{"compound": "Ra1 S8 Si2 Y2", "space_group": "Cc, #9", "method": "r²SCAN", "mean Bader basin volume (Ra) [Å³]": 30.5, "mean Bader basin volume (Y) [Å³]": 15.3, "mean Bader basin volume (Si) [Å³]": 5.5, "mean Bader basin volume (S) [Å³]": 30.5}
{"compound": "Cl5 Hg1 Pd1 Rb1", "space_group": "C2/c, #15", "method": "r2SCAN+rVV10", "mean Bader basin volume (Rb) [Å³]": 27.6, "mean Bader basin volume (Hg) [Å³]": 24.9, "mean Bader basin volume (Pd) [Å³]": 17.6, "mean Bader basin volume (Cl) [Å³]": 30.5}
{"compound": "Ag1 Ti3", "space_group": "P4/nmm, #129", "method": "r²SCAN", "mean Bader basin volume (Ti) [Å³]": 16.4, "mean Bader basin volume (Ag) [Å³]": 19.6}
{"compound": "Ga4 Ni1 Rh1 Y2", "space_group": "Amm2, #38", "method": "r²SCAN", "mean Bader basin volume (Y) [Å³]": 15.4, "mean Bader basin volume (Ni) [Å³]": 16.5, "mean Bader basin volume (Rh) [Å³]": 21.4, "mean Bader basin volume (Ga) [Å³]": 18.2}
{"compound": "Ir1 Pd2 Te4", "space_group": "C2/m, #12", "method": "r²SCAN", "mean Bader basin volume (Pd) [Å³]": 18.3, "mean Bader basin volume (Ir) [Å³]": 19.8, "mean Bader basin volume (Te) [Å³]": 26.2}
{"compound": "C15H12BrClN2O3", "space_group": "Cc, #9", "method": "r2SCAN+rVV10", "mean Bader basin volume (C) [Å³]": 9.6, "mean Bader basin volume (H) [Å³]": 5.8, "mean Bader basin volume (O) [Å³]": 15.2, "mean Bader basin volume (N) [Å³]": 13.0, "mean Bader basin volume (Br) [Å³]": 34.2, "mean Bader basin volume (Cl) [Å³]": 31.2}
{"compound": "Mo2 O8 Zr1", "space_group": "C2/c, #15", "method": "r²SCAN", "mean Bader basin volume (Zr) [Å³]": 9.7, "mean Bader basin volume (Mo) [Å³]": 9.7, "mean Bader basin volume (O) [Å³]": 14.2}
{"compound": "Nb2AuB2", "space_group": "Cmmm", "method": "r²SCAN", "mean Bader basin volume (Nb) [Å³]": 12.6, "mean Bader basin volume (Au) [Å³]": 20.9, "mean Bader basin volume (B) [Å³]": 8.8}
{"compound": "Cu2 Si2 Th1", "space_group": "I4/mmm, #139", "method": "r²SCAN", "mean Bader basin volume (Th) [Å³]": 21.3, "mean Bader basin volume (Cu) [Å³]": 13.7, "mean Bader basin volume (Si) [Å³]": 17.0}
{"compound": "Rb3 Sc2 Te6 Y1", "space_group": "C2/m, #12", "method": "r2SCAN+rVV10", "mean Bader basin volume (Rb) [Å³]": 29.3, "mean Bader basin volume (Y) [Å³]": 16.5, "mean Bader basin volume (Sc) [Å³]": 12.2, "mean Bader basin volume (Te) [Å³]": 47.9}
{"compound": "C4 Nb4 Sc1", "space_group": "I4/m, #87", "method": "r²SCAN", "mean Bader basin volume (Sc) [Å³]": 10.4, "mean Bader basin volume (Nb) [Å³]": 13.5, "mean Bader basin volume (C) [Å³]": 12.5}
{"compound": "Ag1 Hf1 Rb1 S2 Se1", "space_group": "P2_1/m, #11", "method": "r2SCAN+rVV10", "mean Bader basin volume (Rb) [Å³]": 27.1, "mean Bader basin volume (Ag) [Å³]": 18.7, "mean Bader basin volume (Hf) [Å³]": 12.7, "mean Bader basin volume (Se) [Å³]": 32.6, "mean Bader basin volume (S) [Å³]": 28.0}